First-principles data

amorphous In-Ga-Zn-O (In:Ga:Zn = 1:2:1), O atom (bonded to 1 In and 2 Ga; 2.62 Å from the defect) at an O vacancy holding one H (charge +1; as H on metal; the missing O was bonded to 1 In, 2 Ga and 1 Zn; nearest metals Ga at 1.8 Å, In at 2.0 Å, Ga at 2.5 Å, Zn at 2.6 Å and Ga at 3.7 Å)
functional: DFT-r2SCAN
remark: such values missed their lab check; a learned potential made the glass
¹⁷O NMR quadrupolar coupling parameter C_Q: 5.83 MHz
EFG tensor asymmetry: 0.37

Ir Σ5 (001) twist GB (fcc) with S, one solute per 0.74 nm² of boundary area
functional: DFT-PBEsol
remark: only its sign in r2SCAN was checked against measurements
solute-induced change in the work of separation per solute atom in the Rice-Wang model, solute staying where cleavage leaves it (negative = embrittling): -2.87 eV

gas-phase reaction SiH2(NEt2)2 + HF → SiH2F(NEt2) + HNEt2
functional: PBE0-D3(BJ)
remark: not checked against measurements
298 K reaction enthalpy: -82.6 kJ/mol
entropy change of the reaction at 298 K and 1 bar: 39 J/(mol K)

CH2NH/CoSi2(110) with mixed Co/Si termination
functional: rev-vdW-DF2
ΔE_ZPE upon adsorption: 0.06 eV
total net Bader charge summed over the adsorbate atoms: -1.28 e
ΔΦ upon adsorption (1 adsorbate per 1.21 nm²): -0.40 eV
largest harmonic frequency of the adsorbed species: 3426 cm^-1

gaseous MoOCl2
functional: PBE0-D3(BJ)
energy of the broken-symmetry singlet relative to the triplet: 27.3 kJ/mol

gas-phase reaction TeHPh → TeH + Ph
functional: PBE0-D3(BJ)
R(Te-C_LG) in the reactant, LG = leaving group: 2.116 Å
total WMBO to the leaving ligand: 0.97
reciprocal of the compliance constant of the bond that breaks: 242 N/m
sum of Bader atomic charges over the leaving ligand in the reactant: -0.24 e
De (frozen fragment geometries): 299 kJ/mol

NO on the bare (110) surface of rutile TiO2, adsorbed as the whole molecule, 0.87 per square nanometre
functional: RPBE-D3//r2SCAN+rVV10
remark: not checked against measurements; depends on the slab's thickness
binding energy to the surface (negative if bound): -0.38 eV

breaking of the Si-N bond of the SiN_x model cluster SiH(OH)2-NHSiH3 by the HF/H3O⁺ pair in water, reactants plus 3 explicit H2O, preformed etchant complex conc. 1 M, associative mechanism
functional: LC-ωPBE-D3(BJ)/SMD//B3LYP-D4
remark: this method missed its lab check; ωB97M-V's Si-N barriers are far below those from measured etch rates
ΔG‡ at 25 °C (maximum rise in G from the reactants or any prior minimum): 29.8 kJ/mol
decadic logarithm of the Eyring–Polanyi rate per bond in s⁻¹ at 25 °C with the pre-formed etchant complex at 1 mol dm⁻³: 7.6

elementary step CH2CHC(O)CHCCHC* + O* → CHCHC(O)CHCCHC* + OH* on Ru(0001)
functional: optB88-vdW//rev-vdW-DF2
remark: the same calculation in rev-vdW-DF2 missed its lab check
activation energy Ea (reference: reactants adsorbed separately): 1.66 eV

gas-phase reaction CoCp(CO)(PEt3) → CoCp(PEt3) + CO
functional: a collision-limit estimate on ωB97M-V//PBE0-D3(BJ)
remark: not checked against measurements; the functionals disagree widely
log10(k∞,max/s⁻¹) at 200 °C: 6.9
log10(k∞,max/s⁻¹) at 300 °C: 9.1
log10(k∞,max/s⁻¹) at 400 °C: 10.6

MoH(CO)* → Mo(CO)* + H* on Mo(110)
functional: harmonic transition-state theory on optB88-vdW//rev-vdW-DF2
remark: the same calculation in rev-vdW-DF2 missed its lab check on barriers
base-10 logarithm of the forward reaction rate constant in s⁻¹ at 200 °C: 8.7
base-10 logarithm of the forward reaction rate constant in s⁻¹ at 300 °C: 9.5
base-10 logarithm of the forward reaction rate constant in s⁻¹ at 400 °C: 10.1
log10 of the backward rate constant in site⁻¹ s⁻¹ at 300 °C and unit coverages: 11.0

isolated Cr⁰–Br⁰ atom pair, classical trajectories on the repulsive branch of the lowest potential curve found, at the stated c.m. energy
functional: scalar-relativistic CCSD(T)
remark: not checked against measurements; less sure, as one determinant describes the pair poorly
diffusion cross section at 100 eV: 3.93 Å²
diffusion cross section at 300 eV: 2.40 Å²
diffusion cross section at 1000 eV: 1.24 Å²

hydroxylated m-ZrO2(-111) at a bridging OH coverage of 4.5 nm⁻², C atom (bonded to 2 H, C and S) of intact adsorbed EtSH, θ = 0.75 nm⁻²
functional: HSE06 ΔSCF on r2SCAN+rVV10 geometries
remark: not checked against measurements; at best metastable, as a reacted form is lower
core-level C 1s binding-energy shift (relative to C bonded to 2 H, C and S in gaseous EtSH): -1.08 eV

AlN(0001) with OH and H2O coadsorbed in a 3:1 ratio and occupying all top-layer Al sites, band of the O-H stretch of OH bonded to Al (2 modes per cell), lateral cell size 1.0 nm²
functional: DFT-PBEsol
remark: the slab has an unscreened polarization field
average bond length for the stretching mode: 0.973 Å

oxygen vacancy in low-density amorphous InGaZnO4 (4.75 g/cm³)
functional: HISS
remark: a learned potential made the glass; leaves out levels buried in the valence band
standard deviation over sites of the occupied Kohn-Sham defect level, charge 0: 0.49 eV

cubic CeO2, Zn_i defect
functional: DD-RSH-CAM
remark: a lower state may be missing; this method missed its lab check on levels
zero-phonon line (ZPL) for hole capture at q = +1: 3.51 eV
Franck-Condon shift dFC for capture of a hole by a center of charge +1: 1.05 eV
mean phonon energy Eph for capture of a hole by the +1 charge state: 66 meV
lower bound on the Huang–Rhys factor S for hole capture in charge state +1: 15.8
classical hole capture barrier from the configuration coordinate diagram (initial charge +1): 1.45 eV
free-to-bound emission peak (radiative hole capture, initial q = +1): 2.47 eV

cubic MgO (#225), Pt_i defect
functional: DFT-HSE06
remark: a lower state may be missing; spin-orbit coupling matters here, and is left out; less sure for a partly filled d or f shell; a charge may not be stable; the host's gap may be too narrow; this method missed its lab check
(+2/+1) double donor level above the valence band: 2.54 eV
(+2/+1) double donor level below the conduction band: 3.99 eV
(+1/0) donor level above the valence band: 2.71 eV
(+1/0) donor level below the conduction band: 3.83 eV

gas-phase dissociation RuEt⁺ (rearranged) → Ru + C2H5⁺
functional: ωB97M-V//ωB97X-D3(BJ)
remark: not checked against measurements; an atom's spin-orbit lowering may be too small
energy change on dissociation at 0 K: 3.61 eV

surface-hydroxylated (0001) α-Al2O3 (areal density of bridging OH = 15.3 nm⁻²), surface O atom (bonded to H and 2 Al, and to Hf of the adsorbate; donating 2 H bonds to O; 0.1 Å above the adsorbate-free surface's top heavy atom; one of 2 alike) beside the adsorbed product of the step O-H* + Hf(NEtMe)4 → O-Hf(NEtMe)3* + HNEtMe, θ = 0.73 nm⁻²
functional: r2SCAN on r2SCAN+rVV10 geometries
remark: the product may have lower forms
ground-state partial charge on O from Bader analysis: -1.51 e
net Bader charge of the core-ionized oxygen atom, core-hole charge included: -0.93 e
CLS_max − CLS_min for O 1s over like atoms (initial state): 0.28 eV

ferroelectric LiNbO3, Si_i defect, each chemical potential set to the energy per atom of the pure element
functional: rev-vdW-DF2 with HSE06 band edges
remark: a lower state may be missing; the guest may have taken a host atom's site; not checked against measurements
defect formation enthalpy with the Fermi energy at midgap: -4.62 eV
thermodynamically stable charge state at EF = E_VBM + Eg/2: 4 e

polar orthorhombic (Pca2_1) Hf0.5Zr0.5O2, W on 6.25% of cation sites, compensating cation vacancies on 3.12% of cation sites, fully relaxed Zr15Hf14W2O64 supercell, one special quasi-random structure
functional: DFT-PBEsol
remark: not checked against measurements
orientationally averaged ε∞: 5.45

tin-doped Hf0.5Zr0.5O2 in the polar Pca2_1 phase, Sn on 12.5% of cation sites, stress-free cell, one SQS of composition Hf14Zr14Sn4O64, uniform +P to -P reversal, polar ↔ spacer layers
functional: DFT-PBEsol
remark: the same calculation in r2SCAN+rVV10 missed its lab check; real films switch at far lower fields
forward intrinsic coercive field (maximum-slope estimate from the switching path): 10.6 MV/cm
Ec,int from the path's maximum slope, backward direction: 10.5 MV/cm

F-terminated Si(111) with one F per top-layer Si atom, etch step (*Si)2SiF2 + HF(g) → (*Si)SiF3 + *SiH (HF breaking the Si-Si back bond; once the site has reacted with 1 F2), lateral cell area of 1.15 nm²
functional: r2SCAN+rVV10
remark: an adsorbed atom starts beneath the surface
silicon-fluorine distance in the transition-state geometry, for the bond that forms: 1.89 Å
silicon-hydrogen distance in the transition-state geometry, for the bond that forms: 1.87 Å
F-H separation at the saddle point (bond broken in the reaction): 1.09 Å
Si···Si separation in the transition state, a bond that is broken: 2.72 Å
ν_imag of the transition state (lower bound): 589 cm^-1

clean TiN(100) surface, reaction [C2H6N]* + Ru(PhEt)(Et-chd) → [C2H6N]Ru(PhEt)* + Et-chd (Ru(PhEt)(Et-chd) = (1-ethyl-1,4-cyclohexadiene)(ethylbenzene)ruthenium) at a full inhibitor layer of bis(dimethylamino)dimethylsilane (bound by SiMe2(NMe2)2 → SiC4H12N* + C2H6N*; 1.1 per nm²), lateral cell area: 1.78 nm²
functional: rev-vdW-DF2//r2SCAN+rVV10
remark: not checked against measurements; from a constrained structure, not a true saddle
ΔE‡ relative to the separated reactants: 2.46 eV

the Σ61 (11 1 0)[001] symmetric tilt grain boundary in bcc Ta
functional: DFT-r2SCAN
minimum Ta-Ta internuclear distance: 2.64 Å

bare Pt(111) slab, reaction MoCp2H2 → MoH2(C5H5)* + C5H5* (MoCp2H2 = bis(cyclopentadienyl)dihydridomolybdenum), lateral cell area: 1.07 nm²
functional: rev-vdW-DF2//r2SCAN+rVV10
remark: r2SCAN+rVV10 missed its lab check on barriers; a higher saddle may lie on the way; its electronic state is in doubt; the path was followed in a higher electronic state
ΔE‡ relative to the separated reactants: -2.44 eV

cubic Co3O4 (#227)
functional: optB88-vdW//rev-vdW-DF2
remark: not checked against measurements; open d shells are described poorly without a U
free energy of formation at 200 °C from solid cobalt and O2 gas at 1 bar, with harmonic phonons: -0.990 eV per atom
free energy of formation at 300 °C from solid cobalt and O2 gas at 1 bar, with harmonic phonons: -0.933 eV per atom
free energy of formation at 400 °C from solid cobalt and O2 gas at 1 bar, with harmonic phonons: -0.877 eV per atom

Mo5Ge3 (I4/mcm), r2SCAN structure
functional: PBEsol + Boltzmann transport with a constant relaxation time
remark: the same calculation in r2SCAN missed its lab check on Hall coefficients for a constant mean free path
ordinary RH at 295 K (H ∥ a, low-field limit, negative if electron-like): -3.48 ×10⁻¹⁰ m³/C
ordinary Hall coefficient R0 in the low-field limit (T = 295 K, H ∥ c, negative for electrons): 3.19 ×10⁻¹⁰ m³/C
orientation-averaged normal Hall coefficient at 295 K (low field, negative for n-type conduction): -1.26 ×10⁻¹⁰ m³/C

gaseous PbO, name: lead monoxide
functional: binary-encounter-Bethe (BEB) theory on Hartree-Fock orbitals with an ωB97M-V threshold
remark: not checked against measurements; its ionization threshold is unsure; too low, as an outer core shell is left out
maximum of the total ionization cross section σ_ion(E) for electron collisions: 5.93 Å²
peak position of the electron-impact ionization cross section: 66 eV

InSb (F-43m), slip by 1/2[1-10] on (111), in the glide set
functional: HSE06 on r2SCAN geometries
remark: not checked against measurements; the cell has little or no gap
γ_usf with in-plane atomic positions held fixed and relaxation along the plane normal: 2332 mJ/m²

amorphous indium zinc oxide with an atomic In:Zn ratio of 1:2, O atom (bonded to 1 In and 3 Zn; 3.77 Å from the defect) at an O vacancy (charge 0; the missing O was bonded to 1 In and 3 Zn; nearest metals In at 1.9 Å, Zn at 2.0 Å, Zn at 2.5 Å, Zn at 2.6 Å and Zn at 3.3 Å)
functional: DFT-r2SCAN
remark: not checked against measurements; a learned potential made the glass; the structure isn't a minimum in HSE06; includes a lasting rearrangement of the glass; with the core hole its sign may differ
initial-state O 1s binding energy relative to the average for oxygen in the defect-free film: -0.04 eV
ΔEB(O 1s, initial state) with respect to the same site in the defect-free cell: 0.16 eV

O adlayer on the Si-terminated t-WSi2(112) surface, simulation cell of 1.24 nm² in the surface plane
functional: rev-vdW-DF2
remark: not checked against measurements; lies above a mixture of thinner and denser layers in rev-vdW-DF2
mean reaction energy per adsorbate for forming the adlayer from O2(g), at 2.4 nm⁻²: -3.49 eV
mean reaction energy per adsorbate for forming the adlayer from O2(g), at 4.8 nm⁻²: -3.57 eV